r2SCAN + SOC gives D022 HfGa3 (remark: not checked against measurements) a Fermi surface area summed over both spins of 20.2 Å⁻², a mean Fermi velocity of 9.41 ×10⁵ m/s and a density of states at the Fermi level of 0.236 states/(eV atom).
PBEsol on r2SCAN geometries gives the Si PKA in ordered Si0.5Ge0.5 (space group F-43m, No. 216) (one 10.9 eV recoil event along [0.34 0.92 -1] in a 144-atom cell at 0 K, 4-fold coordinated by Ge, launched 49° from the vector to a bonded neighbour, initial line of flight passing 1.0 Å from the Si atom 3.8 Å ahead) (remark: not checked against measurements) an energy stored in the relaxed damage of 5.49 eV.
r2SCAN meta-GGA gives an oxygen divacancy (V(O)–V(O)) in monoclinic zirconia (space group P21/c, No. 14) (most favourable atomic arrangement for each defect charge) (remark: the supercell may bias an open shell's anisotropy; not checked against measurements) a lowest principal value of the elastic dipole (positive if it expands the crystal) (charge -1, Fermi level at the valence band top) of -5.8 eV, a middle principal value of the elastic dipole (positive if it expands the crystal) (charge -1, Fermi level at the valence band top) of -2.3 eV and a highest principal value of the elastic dipole (positive if it expands the crystal) (charge -1, Fermi level at the valence band top) of 4.5 eV.
ωB97M-V/SMD//B3LYP-D4 gives the aqueous cleavage of the Si-O bond of Si(OSi(OH)3)2(OH)-OSi(OH)3 (a cluster model of SiO2) by HF2⁻ (3 additional explicit water molecules, 1 M etchant, associative mechanism) (remark: this method missed its lab check) a gas-phase electronic part of the Gibbs energy barrier at 25 °C of 43.0 kJ/mol, a continuum solvation part of the Gibbs energy barrier at 25 °C of 5.1 kJ/mol, a zero-point part of the Gibbs energy barrier at 25 °C of -0.3 kJ/mol, a thermal enthalpy part of the Gibbs energy barrier at 25 °C of -3.1 kJ/mol and an entropic (-TΔS) part of the Gibbs energy barrier at 25 °C of 7.5 kJ/mol.
HSE06 ΔSCF on r2SCAN+rVV10 geometries predicts that a Cl atom (bonded to Si of the surface) of reacted HfCl4 (split into Cl3FHf (with F from the slab, on F) and Cl (on Si)) on F/Si(100)-(2×1) (1 ML, one F per dimer atom) (at a coverage of 0.85/nm²) (remark: its lab check passed, but had no case like this; other products may be lower) has a core-level Cl 2p3/2 binding energy (from the vacuum level of the adsorbate-free surface, calibrated to one measured line) of 205.07 eV.
B2GP-PLYP-D3(BJ)//ωB97X-D3(BJ) gives the gas-phase ion-pair formation e⁻ + HfCp(OH) → Hf(OH)⁺ + Cp⁻ + e⁻ (remark: not checked against measurements) a thermochemical threshold energy at 0 K of 9.02 eV.
ωB97M-V//ωB97X-D3(BJ) predicts that the gas-phase dissociative electron attachment e⁻ + Al(vinyl)Cl → Al(vinyl) + Cl⁻ (remark: not checked against measurements) has a thermochemical threshold energy at 0 K of -0.13 eV.
RPBE on rescaled rev-vdW-DF2 geometries predicts that Cl in place of one Ti atom 2.2 Å below the TiN(100) surface (off-site relaxation of Cl) (remark: the same calculation in rev-vdW-DF2 missed its lab check on pure metals; metastable, as the impurity lies over 1 eV lower away from the site) has a substitution energy (Cl taken from gaseous HCl minus ½ H2, Ti returned to solid Ti) of 9.54 eV.
r2SCAN meta-GGA gives an O atom (bonded to 2 In and 2 Ga; 2.80 Å from the defect) at an O vacancy (charge +2; the missing O was bonded to 1 In and 2 Ga; nearest metals In at 2.2 Å, Ga at 2.2 Å, Ga at 2.3 Å, In at 3.4 Å and Zn at 3.4 Å) in a-InGaZnO (In:Ga:Zn = 2:3:1) (remark: not checked against measurements; a learned potential made the glass; without the cell's charged background, about 0.2 eV higher per unit of positive charge; with the core hole its sign may differ) an initial-state O 1s binding-energy shift (relative to its element's mean in the defect-free film) of 0.78 eV and an initial-state O 1s binding-energy shift (relative to the same atom without the defect) of 0.58 eV.
rev-vdW-DF2//r2SCAN+rVV10 predicts that the reaction GaCl* + F* + HCl(g) → GaCl2* + HF(g) at the added Ga atom (originally bonded to 6 F) on GaF3(01-12) with one added GaF3 unit (2.01 nm² cell) (remark: not checked against measurements) has a reaction energy of the ligand's uptake of -0.21 eV.
LDA on r2SCAN+rVV10 geometries gives V_Al at a (10-10) 180° domain wall in wurtzite AlN (zigzag inversion domain boundary (IDB*), charge state q = -3, one defect per 93 Å² of wall) (remark: not checked against measurements; uncorrected for its images' field, which can attract the wall) a binding energy to the wall (positive if they attract) of 0.653 eV and a size of its energy difference between the two domains of 0.000 eV.
HSE06 hybrid DFT predicts that N on O's site next to a vacancy of Ga in beta-Ga2O3 (space group C2/m) (charge -1, spin 1/2, on the Ga site with 4 O at a mean 1.84 Å and the O site with 3 Ga at a mean 1.87 Å, about C1 symmetry, nucleus: O with 1 N at 1.34 Å and 1 Ga at 2.05 Å, 1.34 Å from the atom with the most spin) (remark: this charge is never the stable one) has an isotropic ¹⁷O hyperfine coupling a of -27.2 MHz, an axial ¹⁷O hyperfine coupling b (A∥ = a + 2b) of -44.2 MHz, a quadrupole coupling eQVzz/h of ¹⁷O of -12.0 MHz, a field-gradient asymmetry η of 0.54, a net spin on the atom (in its Voronoi cell) of 0.249 electrons and a net s spin on the atom (in its PAW sphere) of 0.005 electrons.
CCSD(T)//ωB97X-D3(BJ) gives the dipolar dissociation (DD) channel e⁻ + GeCl(OH)2 → [OH]⁻ + [GeCl(OH)]⁺ + e⁻ (gas phase) (remark: not checked against measurements) a thermochemical threshold energy at 0 K of 10.37 eV.
rev-vdW-DF2 predicts that PH adsorbed on Si-terminated NiSi2(111) (remark: this method missed its lab check) has a formation energy (against PH3(g) and H2(g)) of -0.63 eV.
optB88-vdW//rev-vdW-DF2 predicts that SiCl on Si-terminated tetragonal WSi2(112) (remark: the same calculation in rev-vdW-DF2 missed its lab check) has a formation energy (against SiH4(g), HCl(g) and H2(g)) of -1.08 eV.
ωB97M-V//ωB97X-D3(BJ) predicts that the pre-reactive complex for MoOF4 + cyclo-(CH2SiH2CH2SiH2) → MoO(CH2SiH2CH2SiH2F)F3 (gas phase) (singlet; second reactant: a molecular model of a carbosilane ring of two Si; surface modeled: a low-k organosilicate) (remark: not checked against measurements) has an enthalpy at 298 K relative to the separated reactants of -25.4 kJ/mol.
r2SCAN ΔSCF on r2SCAN+rVV10 geometries predicts that a Si atom (bonded to 4 H, and to 2 Cu of the surface) of intact adsorbed SiH4 on adsorbate-free Cu (111) facet (at a coverage of 1.14/nm²) (remark: its lab check passed, but had no case like this) has a core-level Si 2p3/2 binding energy (from the Fermi level, calibrated to one measured line) of 100.10 eV.
r2SCAN+rVV10 gives a surface Rh atom (bonded to 9 Rh, and to S of the adsorbate; 0.1 Å above the adsorbate-free surface's top heavy atom) beside intact adsorbed thiophene on bare Rh(111) (coverage 1.01 per nm²) (remark: at best metastable, as a reacted form is lower) a shortest bond length Rh-Rh of 2.67 Å, a longest bond length Rh-Rh of 2.74 Å and a bond length Rh-S (to the adsorbate) of 2.26 Å.
r2SCAN meta-GGA gives oxygen interstitial (O_i) in a-In-Ga-Zn-O with In:Ga:Zn = 3:1:1 (at a site where it rests at charge 0 as a peroxide ion, with O bonded to In at 2.19 Å, In at 2.24 Å, and O bonded to Zn at 2.05 Å, In at 2.21 Å, In at 2.22 Å, Fermi level at the conduction band minimum, against ½O2) (remark: a learned potential made the glass; not checked against measurements, and a related check on crystals missed; one site in one model) a formation energy (charge 0) of 0.89 eV and a formation energy (charge -2) of 0.01 eV.
BEEF-vdW on rev-vdW-DF2 geometries predicts that an ordered monolayer of the amine C6H7N (R-NH2 → RNH2*, R = phenyl) on bare (111) surface of Cu2O (molecular coverage 4.84 nm⁻², 3 per periodic cell) (remark: this kind of calculation missed its lab check; such changes were mostly too negative; a non-stoichiometric surface may be more stable; not every molecule is bonded to the surface; includes a rearrangement of the surface) has a change in work function on coating (the step in the vacuum level, with no band bending) of -1.61 eV.
r2SCAN+rVV10//PBE0-D3(BJ) gives the gas-phase reaction Al(N(CH3)2)2F → Al(N(CH3)2)F + N(CH3)2 (remark: not checked against measurements) a reaction enthalpy at 298 K of 350.8 kJ/mol.
DD-PBE0 on r2SCAN geometries predicts that an extra sodium atom in a low-density model of amorphous SiO2 (charge state +1, averaged over cells) (remark: not checked against measurements; the glass is a bond-switching model) has a barrier to migrate 10 Å from its lowest site of 0.41 eV.
r2SCAN meta-GGA predicts that a Ga atom (bonded to 5 O; to 4 O without the defect; 3.35 Å from the defect) at an O vacancy (charge +2; the missing O was bonded to 1 In and 2 Ga; nearest metals Ga at 2.1 Å, In at 2.2 Å, Ga at 2.4 Å, Zn at 3.0 Å and Ga at 3.0 Å) in amorphous InGaZnO4 generated with a cooling rate of 270 K/ps (remark: not checked against measurements; a learned potential made the glass; includes a lasting rearrangement of the glass; without the cell's charged background, about 0.2 eV higher per unit of positive charge; with the core hole its sign may differ) has an initial-state Ga 1s binding-energy shift (relative to its element's mean in the defect-free film) of 0.00 eV and an initial-state Ga 1s binding-energy shift (relative to the same atom without the defect) of -0.15 eV.
r2SCAN + T-matrix and Boltzmann transport gives interstitial O (O(i)) in zinc-blende silicon carbide (with 1 × 10²⁰ cm⁻³ of charge-neutral defects) (remark: this method missed its lab check; rough, as an atom is too loosely held to be harmonic) a lattice thermal conductivity at 200 K of 374 W/(m K), a lattice thermal conductivity at 400 K of 202 W/(m K) and a lattice thermal conductivity at 600 K of 142 W/(m K).